Simulation summary

## bare Cu(111) versus methylated amorphous SiO2 (a model of SiOCH), with 2.8 Si-CH3 and 1.4 OH per nm², initial uptake of (diisopropylamino)silane with no inhibitor, precursor at 10 Pa
transition-state theory on rev-vdW-DF2//r2SCAN+rVV10 (no better than guessing on published processes) results
remark: this method missed its lab check on sticking probabilities; first steps on ideal surfaces, not a film's selectivity; one patch of a glass that a learned potential made; the slab may have a lower form; this approach missed its lab check on selectivity; uptake on Cu(111) may be too high
orders of magnitude by which uptake on Cu(111) is faster than on SiOCH at 150 °C: 3.7
orders of magnitude by which uptake on Cu(111) is faster than on SiOCH at 250 °C: 4.3
orders of magnitude by which uptake on Cu(111) is faster than on SiOCH at 350 °C: 4.7